First-principles data

r2SCAN+rVV10 run on hydroxylated (-111) face of monoclinic-phase ZrO2 with bridge-bonded OH at an areal density of 4.5 nm⁻², band of the skeletal bend at Zr bonded to seven O (mixed with the skeletal bend at Mo bonded to Cl and four O; 3 modes per cell) at the reacting site after the step O-H* + MoO2Cl2 → O-MoO2Cl* + HCl, 1.3 nm² surface cell (remark: the product may have lower forms; less sure, as it couples to atoms that were held) finished: share of the named motion in the band = 48 %
r²SCAN run on Cl solute atom at a CSL interface of Mo(110) and Ti(0001), ground-state site, 1 solute atom / 1.05 nm², 15:14 surface-cell match, in-plane rotation 0.4°, strain in Ti 1.4% and -0.6% (remark: an idealized interface, with no sites tried inside the Ti; the partner has distorted; a lower, rearranged form isn't counted) finished: shortest Cl-Ti distance from the solute = 2.41 Å, shortest Cl-Mo distance from the solute = 2.48 Å, Hirshfeld magnetic moment of the Cl solute = 0.00 μB, Voronoi volume of the Cl solute = 16.1 Å³
LAK ΔSCF on r2SCAN geometries run on low-density non-crystalline InGaZnO4 (mass density 5.24 g/cm³), O atom (neighbours Ga at 1.81 Å (which has 4 O), Zn at 1.89 Å (3 O), In at 2.08 Å (5 O)), defect-free, melt-quenched sample 4 (remark: not checked against measurements; a learned potential made the glass) finished: core-level O 1s binding-energy shift (relative to its element's mean in the defect-free film) = 0.64 eV
LDA on PBEsol geometries run on monoclinic Al8Mo3 (No. 12), Al lattice sites left vacant at random, 6.1 defects per 100 lattice sites, i.e. 8% of the Al sublattice finished: density of states at the Fermi level = 0.32 states/(eV atom)
r2SCAN+rVV10//rev-vdW-DF2 run on the reaction Mo(cyclo[C(CH2CH2)CHCHCHCH])(EtCp)* → Mo(EtCp)* + cyclo[C(CH2CH2)CHCHCHCH]* on Mo(110) (remark: the same calculation in rev-vdW-DF2 missed its lab check) finished: activation barrier from the adsorbed reactant = 0.70 eV
rev-vdW-DF2 run on SiCl2N(C(CH3)(NCH(CH3)2))(CH(CH3)2) adsorbed on the Si termination of CoSi2(111) (remark: this method missed its lab check) finished: formation energy (against CH4(g), NH3(g), SiH4(g), HCl(g) and H2(g)) = 2.72 eV
LAK run on orthorhombic YMoC2 (No. 62), r2SCAN-optimized geometry with lattice parameters b < a < c finished: mean Fermi velocity = 4.50 ×10⁵ m/s
HSE06+D3(BJ)//r2SCAN+rVV10 run on supported Bi_6 cluster on bare m-HfO2(-111), unreacted with the surface (remark: the same calculation in r2SCAN+rVV10 missed its lab check; the flat form isn't level) finished: energy of the heaped or upright form less the flat-lying form = -1.13 eV
HSE06-D3(BJ)//r2SCAN+rVV10 run on amorphous SiO2 surface with an OH density of 4.1 nm⁻², reaction [C2H3O2]* + MoOCl4 → Cl* + [C2H3O2]MoOCl3 at a full inhibitor layer of acetic acid (bound by AcOH + OH* → C2H3O2* + H2O; 3.4 per nm²), less one molecule per cell,, surface cell area 1.45 nm² (remark: not checked against measurements; from a constrained structure, not a true saddle; one patch of a glass that a learned potential made; the slab has a lower form) finished: transition-state energy (relative to the separated reactants) = 1.04 eV, activation barrier (from the adsorbed state) = 2.02 eV
GGA-PBEsol run on layered hexagonal (held flat) GaN with Er on 4.17% of the cation sites, stress-free, one quasi-random Ga46Er2N48 cell (remark: not checked against measurements) finished: lattice constant a = 3.337 Å, lattice constant c = 4.713 Å
PBEsol at r2SCAN's lattice run on beta-Ga2O3 (No. 12), sulfur on the oxygen site complexed with the hydrogen interstitial, charge +1, at a 3-fold site of O, C1 symmetry, local vibrational mode: the highest of 2, mainly a stretch of O-H (remark: the structure may be metastable in r2SCAN; rough, as the stretch pulls hard on its neighbours) finished: harmonic wavenumber = 3248 cm-1
r²SCAN run on wurtzite-type AlN with boron substituted on 8.33% of the cation sites, Al44B4N48 SQS (one configuration), (0001) film strained biaxially by -3%, homogeneous +P to -P or reverse switching through the layered hexagonal structure (remark: the same calculation in r2SCAN+rVV10 missed its lab check; real films switch at far lower fields) finished: intrinsic coercive field from the path's steepest slope (forward) = 52.2 MV/cm, intrinsic coercive field from the path's steepest slope (backward) = 53.0 MV/cm
r2SCAN+rVV10//rev-vdW-DF2 run on CHCHC(ads) → CHC(ads) + CH(ads) on PtSi(011) with Si termination, axes b < a < c (remark: the same calculation in rev-vdW-DF2 missed its lab check) finished: activation barrier from the adsorbed reactant = 1.98 eV
vdW-DF2 run on Sn(tBu)(NMe2)3 adsorbed on bare Cu(111), coverage 0.67 per nm², reacted: split into SnC8H21N2 (on Cu) and C2H6N (on Cu), 1 Sn-N and 1 C-H bonds opened and 1 N-H bond formed (remark: the same calculation in r2SCAN+rVV10 missed its lab check; other products may be lower) finished: reactive adsorption energy from the gas (negative if exothermic) = -1.40 eV
r²SCAN run on wurtzite-type GaN with yttrium substituted on 16.7% of the cation sites, (0001) epitaxial film, +3% biaxial strain, alloy modeled by one Ga40Y8N48 SQS (remark: the same calculation in r2SCAN+rVV10 missed its lab check) finished: optical permittivity perpendicular to c = 5.98, optical permittivity along c = 5.91
r²SCAN run on α-Al2O3, ruthenium on the aluminum site, spin magnetic moments of 2 and 1 μB in charge states +1 and 0, respectively (remark: such values missed their lab check) finished: relaxation energy (charge +1, from the geometry of charge 0) = 0.95 eV, Huang Rhys factor (charge +1, from the geometry of charge 0) = 11, effective phonon energy (charge +1, along the +1/0 configuration coordinate) = 77 meV, relaxation energy (charge 0, from the geometry of charge +1) = 0.98 eV, Huang Rhys factor (charge 0, from the geometry of charge +1) = 11, effective phonon energy (charge 0, along the +1/0 configuration coordinate) = 79 meV